Relaxed structures from a DFT study of Al on Ga's site at the Ga core of the 30° Shockley partial in GaAs (F-43m)

They can include metastable forms and reference structures, such as a clean host or a free molecule. Learned potentials proposed many of the starting structures, and made any amorphous part.

The defect in the dipole's cell (AlAs288Ga287, charge +2), relaxed in r2SCAN:
576
Lattice="21.4436 -19.6645 0.9696 20.3312 19.6645 -0.8532 0 0 16.0337" pbc="T T T"
As 12.494 9.399 -0.36
Ga 28.722 10.222 -0.283
As 17.194 6.132 -0.183
Ga 26.449 6.948 -0.202
As 19.486 9.395 -0.167
As 26.424 9.394 -0.208
Ga 14.828 10.206 -0.238
Ga 21.801 10.209 -0.16
As 14.853 12.67 -0.217
Ga 24.112 13.479 -0.155
As 21.912 2.852 -0.063
Ga 17.26 3.681 -0.115
Ga 24.21 3.676 -0.09
As 24.149 6.126 -0.146
Ga 19.512 6.942 -0.15
As 21.803 12.663 -0.129
Ga 17.185 13.483 -0.141
As 17.246 15.943 -0.059
As 24.135 15.932 -0.084
Ga 19.581 16.777 -0.03
As 12.97 -0.459 0.141
As 19.735 -0.414 0.075
Ga 15.215 0.412 0.056
Ga 22.036 0.402 0.063
Ga 26.872 -2.868 0.25
Ga 12.989 -2.918 0.285
As 29.293 -6.949 0.405
As 31.638 -3.609 0.397
Ga 10.73 -6.303 0.466
Ga 31.621 -6.101 0.498
As 10.758 -3.896 0.473
As 8.393 -7.01 0.595
Ga 6.099 -2.902 0.714
Ga 34.003 -2.902 0.806
As 6.137 -0.429 0.853
Ga 3.9 0.442 0.958
As 34.288 -0.431 1.123
As 41.21 -0.423 1.094
Ga 38.924 0.421 1.149
As 4.22 2.882 1.196
Ga 6.583 3.681 1.262
Ga 34.55 3.792 1.448
As 6.637 6.139 1.367
As 34.541 6.218 1.511
Al 32.221 0.664 1.557
Ga 8.982 6.918 1.558
Ga 11.327 10.234 1.619
As 11.428 2.805 1.682
As 32.231 3.042 1.654
As 13.689 6.126 1.722
Ga 29.909 6.993 1.681
As 29.896 9.431 1.699
As 9.581 -0.623 1.759
Ga 13.743 3.67 1.799
Ga 27.654 3.703 1.84
As 27.619 6.148 1.798
Ga 16.016 6.942 1.805
As 15.999 9.399 1.781
As 22.958 9.392 1.841
Ga 18.324 10.21 1.834
Ga 25.266 10.206 1.804
As 25.261 12.655 1.831
As 18.433 2.856 1.914
As 25.377 2.857 1.921
Ga 20.742 3.674 1.926
As 20.677 6.125 1.864
Ga 22.986 6.941 1.855
As 18.338 12.668 1.864
Ga 20.659 13.486 1.885
Ga 23.026 16.774 1.949
Ga 25.538 0.408 2.039
As 20.708 15.942 1.965
As 16.281 -0.416 2.115
As 23.239 -0.419 2.068
As 30.15 -0.409 2.067
Ga 11.765 0.392 2.074
Ga 18.578 0.408 2.075
As 18.736 -16.782 2.19
Ga 21.054 -15.952 2.163
As 21.112 -13.498 2.242
As 21.052 -3.682 2.195
Ga 16.412 -2.868 2.217
Ga 23.364 -2.87 2.201
Ga 16.52 -12.651 2.294
Ga 23.434 -12.682 2.256
As 16.51 -10.207 2.325
As 23.455 -10.225 2.287
Ga 18.821 -9.397 2.284
Ga 25.78 -9.417 2.334
As 25.774 -6.956 2.311
As 18.796 -6.947 2.271
Ga 14.159 -6.156 2.347
Ga 21.108 -6.135 2.258
As 14.119 -3.704 2.304
As 28.069 -3.68 2.298
Ga 28.101 -6.147 2.384
Ga 9.556 -3.011 2.403
Ga 30.402 -2.873 2.351
As 30.448 -10.269 2.486
Ga 11.878 -9.435 2.46
As 11.863 -6.996 2.491
As 32.789 -6.95 2.54
Ga 7.233 -6.2 2.611
Ga 35.129 -6.171 2.747
As 7.25 -3.758 2.664
Ga 7.492 0.411 2.741
As 35.177 -3.702 2.824
Ga 37.531 -2.892 2.917
As 2.828 -0.426 2.967
Ga 0.548 0.423 3.023
As 37.714 -0.424 3.123
Ga 35.453 0.474 3.174
As 7.797 2.823 3.256
As 35.62 2.917 3.435
Ga 33.391 6.993 3.547
Ga 10.171 3.579 3.608
As 10.164 6.065 3.595
Ga 31.037 3.798 3.688
As 31.071 6.221 3.679
Ga 12.493 6.921 3.701
As 12.494 9.397 3.651
Ga 28.733 10.228 3.717
As 14.928 2.851 3.846
As 17.189 6.124 3.826
Ga 26.453 6.957 3.807
As 19.488 9.394 3.84
As 26.43 9.404 3.798
Ga 14.824 10.212 3.772
Ga 21.804 10.211 3.848
As 14.844 12.679 3.796
As 21.916 2.853 3.94
As 28.8 2.894 3.863
Ga 17.253 3.67 3.897
Ga 24.21 3.679 3.918
As 24.154 6.129 3.859
Ga 19.509 6.939 3.86
As 21.815 12.667 3.877
Ga 17.177 13.486 3.867
Ga 24.128 13.488 3.852
As 17.228 15.946 3.95
As 24.18 15.946 3.922
Ga 28.947 0.459 4.04
Ga 19.56 16.775 3.978
As 19.771 -0.418 4.069
As 26.683 -0.425 4.082
Ga 15.059 0.408 4.088
Ga 22.063 0.404 4.053
As 22.187 -16.783 4.161
Ga 24.518 -15.954 4.177
Ga 17.61 -15.941 4.213
As 17.581 -3.69 4.217
As 24.543 -3.689 4.229
Ga 19.883 -2.869 4.188
As 12.735 -0.438 4.196
As 17.646 -13.489 4.287
As 24.585 -13.5 4.264
Ga 19.962 -12.673 4.255
Ga 26.918 -12.693 4.33
As 19.971 -10.219 4.287
Ga 15.353 -9.409 4.343
Ga 22.29 -9.407 4.288
As 15.33 -6.963 4.336
As 22.273 -6.952 4.272
Ga 17.635 -6.141 4.277
Ga 24.594 -6.146 4.3
Ga 12.942 -2.885 4.297
Ga 26.864 -2.879 4.27
As 13.05 -10.241 4.429
As 26.948 -10.232 4.353
As 29.29 -6.952 4.418
As 31.638 -3.625 4.431
Ga 29.282 -9.428 4.464
Ga 10.671 -6.14 4.482
Ga 31.621 -6.116 4.515
As 10.638 -3.662 4.495
As 8.384 -6.992 4.6
Ga 6.169 -2.904 4.716
Ga 33.997 -2.89 4.827
As 6.413 -0.441 4.811
Ga 4.088 0.415 4.929
As 41.129 -0.423 5.104
As 34.261 -0.419 5.158
Ga 38.843 0.426 5.167
As 4.25 2.87 5.194
Ga 6.599 3.672 5.256
As 6.647 6.133 5.364
Ga 34.54 3.785 5.486
As 34.535 6.213 5.54
Ga 8.988 6.918 5.559
Ga 11.328 10.236 5.63
Ga 32.195 0.667 5.658
As 11.388 2.781 5.713
As 32.219 3.048 5.691
As 13.678 6.108 5.735
Ga 29.901 7 5.704
As 29.893 9.436 5.705
Ga 13.725 3.645 5.816
As 27.611 6.152 5.808
Ga 16.008 6.932 5.813
As 15.996 9.393 5.785
As 22.958 9.388 5.849
Ga 18.322 10.207 5.839
Ga 25.264 10.201 5.813
As 25.256 12.648 5.844
As 18.439 2.855 5.919
As 25.363 2.856 5.932
Ga 20.746 3.672 5.933
Ga 27.638 3.709 5.872
As 20.68 6.123 5.87
Ga 22.988 6.938 5.863
As 18.339 12.666 5.866
Ga 20.66 13.486 5.887
Ga 23.031 16.781 5.94
Ga 18.597 0.407 6.046
As 20.713 15.943 5.959
As 16.306 -0.422 6.062
As 23.203 -0.424 6.081
As 30.119 -0.419 6.086
Ga 25.49 0.406 6.061
As 18.718 -16.782 6.205
Ga 21.042 -15.951 6.174
As 21.044 -3.687 6.208
Ga 16.414 -2.873 6.21
Ga 23.354 -2.875 6.213
As 21.103 -13.498 6.253
Ga 16.516 -12.654 6.311
Ga 23.426 -12.678 6.266
As 16.506 -10.21 6.341
As 23.45 -10.223 6.296
Ga 18.818 -9.4 6.297
Ga 25.777 -9.417 6.345
As 25.771 -6.957 6.321
As 18.791 -6.95 6.285
Ga 14.163 -6.16 6.341
Ga 21.103 -6.139 6.27
As 14.121 -3.71 6.282
As 28.062 -3.682 6.315
Ga 11.629 0.381 6.27
Ga 11.877 -9.44 6.434
As 11.866 -7.002 6.43
Ga 28.098 -6.149 6.398
Ga 30.397 -2.88 6.382
As 30.45 -10.269 6.494
As 32.788 -6.95 6.557
Ga 7.227 -6.213 6.629
Ga 9.524 -3.01 6.62
As 7.226 -3.775 6.709
Ga 35.124 -6.153 6.762
As 35.164 -3.682 6.852
Ga 37.521 -2.884 6.931
As 2.858 -0.417 6.9
Ga 7.352 0.432 6.94
Ga 0.568 0.423 6.97
As 37.668 -0.418 7.154
As 9.518 -0.617 7.251
Ga 35.385 0.464 7.282
As 7.76 2.85 7.283
As 35.604 2.911 7.471
Ga 10.15 3.597 7.63
As 10.156 6.076 7.606
Ga 33.373 7.014 7.569
Ga 31.037 3.788 7.743
As 31.061 6.219 7.691
Ga 12.489 6.924 7.71
As 12.495 9.398 7.66
Ga 28.722 10.222 7.725
As 17.196 6.13 7.833
Ga 26.447 6.948 7.824
As 19.487 9.395 7.848
As 26.423 9.394 7.808
Ga 14.827 10.211 7.776
As 14.852 12.677 7.796
As 14.951 2.849 7.853
As 28.79 2.893 7.871
Ga 17.262 3.68 7.902
Ga 24.207 3.674 7.935
As 24.148 6.124 7.87
Ga 19.514 6.941 7.867
Ga 21.802 10.208 7.856
As 21.803 12.662 7.885
Ga 17.185 13.486 7.87
Ga 24.113 13.478 7.86
As 17.246 15.945 7.947
As 24.135 15.931 7.93
Ga 28.908 0.453 8.044
As 21.91 2.851 7.953
Ga 19.579 16.779 7.979
As 19.732 -0.416 8.086
As 26.648 -0.425 8.075
Ga 15.218 0.411 8.072
Ga 22.032 0.4 8.072
As 22.193 -16.784 8.158
Ga 24.525 -15.957 8.173
Ga 17.592 -15.946 8.23
As 17.565 -3.684 8.228
As 24.533 -3.693 8.238
Ga 19.869 -2.867 8.198
As 12.972 -0.459 8.158
As 17.641 -13.494 8.301
As 24.588 -13.503 8.263
Ga 19.957 -12.677 8.267
Ga 26.924 -12.703 8.332
As 19.97 -10.224 8.296
Ga 22.287 -9.411 8.298
As 15.315 -6.954 8.347
As 22.27 -6.957 8.281
Ga 17.623 -6.136 8.288
Ga 24.589 -6.149 8.309
Ga 12.99 -2.919 8.302
Ga 26.847 -2.875 8.282
As 13.029 -10.208 8.442
As 26.95 -10.239 8.359
Ga 15.342 -9.402 8.355
As 29.29 -6.952 8.429
Ga 29.283 -9.428 8.472
Ga 10.73 -6.304 8.481
Ga 31.619 -6.101 8.527
As 10.759 -3.897 8.489
As 31.644 -3.613 8.451
As 8.393 -7.01 8.606
Ga 6.099 -2.902 8.729
Ga 34 -2.814 8.859
As 6.138 -0.429 8.866
Ga 3.901 0.442 8.967
As 41.202 -0.421 9.088
Ga 38.912 0.42 9.142
As 34.137 -0.361 9.243
As 4.221 2.882 9.211
Ga 6.584 3.682 9.279
As 6.638 6.139 9.384
Ga 34.487 3.769 9.513
As 34.53 6.203 9.545
Ga 8.983 6.919 9.575
Ga 11.328 10.238 9.638
As 11.429 2.805 9.699
As 32.189 3.006 9.705
As 13.69 6.125 9.739
Ga 29.894 7.019 9.706
As 29.889 9.45 9.713
As 9.581 -0.623 9.776
Ga 13.745 3.669 9.816
As 27.615 6.146 9.82
Ga 16.017 6.942 9.82
As 16 9.399 9.793
Ga 18.325 10.211 9.848
Ga 25.266 10.207 9.822
As 25.26 12.656 9.847
As 18.435 2.856 9.932
As 25.372 2.857 9.945
Ga 20.743 3.672 9.946
Ga 27.657 3.696 9.9
As 20.678 6.124 9.881
Ga 22.987 6.94 9.875
As 22.959 9.391 9.858
As 18.339 12.669 9.877
Ga 20.659 13.487 9.899
As 30.034 -0.415 10.032
As 20.708 15.943 9.975
Ga 23.025 16.774 9.962
As 16.285 -0.416 10.133
As 23.208 -0.424 10.087
Ga 11.766 0.392 10.091
Ga 18.584 0.408 10.093
Ga 25.495 0.406 10.07
As 18.73 -16.785 10.206
Ga 21.048 -15.954 10.177
As 21.042 -3.687 10.213
Ga 16.414 -2.867 10.234
Ga 23.351 -2.875 10.222
As 21.108 -13.501 10.259
Ga 16.505 -12.657 10.32
Ga 23.431 -12.686 10.273
As 16.505 -10.212 10.345
As 23.45 -10.23 10.304
Ga 18.816 -9.401 10.303
As 18.791 -6.951 10.289
As 25.765 -6.964 10.329
Ga 21.102 -6.139 10.276
As 14.12 -3.702 10.321
As 28.045 -3.691 10.32
Ga 25.775 -9.422 10.351
Ga 14.159 -6.153 10.365
Ga 28.088 -6.151 10.405
Ga 9.556 -3.011 10.419
Ga 30.359 -2.839 10.365
Ga 32.161 0.663 10.387
As 30.449 -10.268 10.504
Ga 11.876 -9.43 10.48
As 11.863 -6.991 10.508
As 32.794 -6.948 10.561
Ga 7.233 -6.201 10.625
As 7.249 -3.758 10.679
Ga 35.134 -6.16 10.759
As 35.193 -3.697 10.835
Ga 7.489 0.41 10.757
Ga 37.548 -2.891 10.931
As 2.83 -0.426 10.974
Ga 0.55 0.423 11.023
As 37.783 -0.435 11.131
Ga 35.509 0.382 11.202
As 7.796 2.822 11.272
As 35.622 2.865 11.452
Ga 10.171 3.579 11.624
As 10.164 6.064 11.611
Ga 33.38 7.006 11.569
Ga 31.076 3.862 11.717
As 31.052 6.272 11.699
Ga 12.493 6.92 11.717
As 12.495 9.396 11.667
Ga 28.73 10.236 11.737
As 17.189 6.125 11.842
Ga 26.454 6.958 11.827
As 26.429 9.406 11.817
Ga 14.827 10.209 11.785
As 14.85 12.673 11.804
As 14.929 2.851 11.864
As 28.841 2.869 11.878
Ga 17.253 3.67 11.915
Ga 24.212 3.677 11.942
As 24.155 6.128 11.879
Ga 19.509 6.94 11.877
As 19.487 9.395 11.857
Ga 21.804 10.212 11.865
As 21.813 12.669 11.894
Ga 17.181 13.481 11.884
Ga 24.127 13.489 11.869
As 24.177 15.947 11.938
As 21.916 2.854 11.963
As 17.238 15.939 11.964
Ga 19.567 16.773 11.993
As 19.771 -0.417 12.094
As 26.635 -0.424 12.104
Ga 15.062 0.408 12.106
Ga 22.062 0.405 12.084
Ga 28.912 0.394 12.052
As 22.187 -16.782 12.173
Ga 17.586 -15.951 12.227
Ga 24.518 -15.953 12.191
As 17.581 -3.688 12.236
As 24.53 -3.695 12.247
Ga 19.882 -2.868 12.209
As 12.736 -0.436 12.213
As 17.645 -13.497 12.303
As 24.586 -13.499 12.279
Ga 19.958 -12.677 12.271
Ga 26.919 -12.691 12.347
As 19.969 -10.223 12.303
Ga 22.286 -9.41 12.305
As 22.267 -6.956 12.289
Ga 17.635 -6.138 12.295
Ga 24.587 -6.15 12.317
Ga 12.943 -2.884 12.314
Ga 26.843 -2.872 12.287
As 13.053 -10.229 12.448
As 26.951 -10.229 12.369
Ga 15.354 -9.403 12.361
As 15.331 -6.958 12.353
As 29.298 -6.943 12.431
As 31.658 -3.592 12.428
Ga 29.285 -9.42 12.48
Ga 10.671 -6.136 12.499
Ga 31.625 -6.082 12.523
As 10.638 -3.659 12.512
As 8.383 -6.985 12.618
Ga 6.167 -2.905 12.733
Ga 34.041 -2.858 12.841
As 6.408 -0.441 12.828
Ga 4.081 0.415 12.945
Ga 32.263 0.659 12.884
As 41.168 -0.427 13.118
As 34.389 -0.434 13.228
Ga 38.896 0.423 13.17
As 4.248 2.871 13.21
Ga 6.598 3.671 13.272
As 6.647 6.133 13.38
Ga 34.521 3.775 13.473
As 34.544 6.208 13.545
Ga 8.987 6.919 13.575
Ga 11.328 10.24 13.643
As 11.386 2.781 13.73
As 32.242 2.986 13.654
Ga 29.895 7.023 13.721
As 29.89 9.453 13.729
Ga 13.724 3.645 13.833
As 13.678 6.108 13.752
As 27.616 6.147 13.824
Ga 16.008 6.932 13.83
As 15.996 9.392 13.802
Ga 25.264 10.203 13.831
As 18.438 2.857 13.938
Ga 27.663 3.696 13.856
As 20.679 6.125 13.888
Ga 22.988 6.94 13.88
As 22.957 9.39 13.867
Ga 18.322 10.207 13.858
As 18.339 12.665 13.886
As 25.255 12.65 13.862
Ga 20.66 13.486 13.906
As 30.268 -0.349 14.017
As 25.378 2.858 13.952
Ga 20.745 3.674 13.952
As 20.712 15.943 13.98
Ga 23.03 16.781 13.96
As 16.306 -0.421 14.082
As 23.212 -0.421 14.116
Ga 18.597 0.409 14.068
Ga 25.502 0.408 14.095
As 18.728 -16.782 14.211
Ga 21.045 -15.949 14.187
As 21.046 -3.684 14.228
Ga 16.414 -2.871 14.228
Ga 23.356 -2.872 14.233
As 21.109 -13.496 14.267
Ga 16.516 -12.652 14.321
Ga 23.429 -12.675 14.282
As 23.454 -10.22 14.312
Ga 18.82 -9.397 14.314
As 25.778 -6.951 14.335
As 18.793 -6.947 14.303
Ga 21.105 -6.137 14.288
As 14.122 -3.707 14.299
As 28.078 -3.667 14.316
Ga 30.396 -2.794 14.344
Ga 11.628 0.381 14.287
As 16.51 -10.207 14.357
Ga 11.877 -9.432 14.45
Ga 25.78 -9.411 14.361
As 11.866 -6.995 14.448
Ga 14.164 -6.156 14.358
Ga 28.105 -6.133 14.406
As 30.451 -10.268 14.509
As 32.791 -6.945 14.563
Ga 7.226 -6.213 14.65
Ga 9.523 -3.009 14.638
As 7.224 -3.774 14.727
Ga 35.134 -6.174 14.773
As 35.193 -3.712 14.849
Ga 37.543 -2.891 14.948
As 2.861 -0.417 14.925
Ga 0.572 0.423 14.998
Ga 7.348 0.431 14.957
As 37.769 -0.43 15.172
Ga 35.515 0.456 15.213
As 9.515 -0.617 15.268
As 7.758 2.849 15.3
As 35.631 2.906 15.451
Ga 10.149 3.597 15.647
As 10.155 6.076 15.622
Ga 33.382 7.02 15.562
Ga 31.074 3.781 15.657
As 31.076 6.214 15.691
Ga 12.488 6.924 15.726
As 14.949 2.849 15.87
As 28.824 2.897 15.874
Ga 29.021 0.456 15.982
As 26.733 -0.414 16.092
As 22.193 -16.782 16.176
Ga 24.525 -15.957 16.191
Ga 17.609 -15.941 16.237
As 17.567 -3.682 16.246
Ga 19.871 -2.865 16.217
As 17.652 -13.49 16.31
As 24.589 -13.502 16.28
Ga 19.965 -12.672 16.281
Ga 26.924 -12.701 16.349
As 19.976 -10.219 16.312
Ga 22.293 -9.405 16.314
As 22.279 -6.95 16.297
Ga 17.625 -6.134 16.304
Ga 24.599 -6.14 16.323
As 24.551 -3.683 16.253
As 26.952 -10.236 16.375
Ga 15.345 -9.399 16.368
As 15.317 -6.952 16.364
As 13.033 -10.204 16.454
Ga 29.284 -9.427 16.487
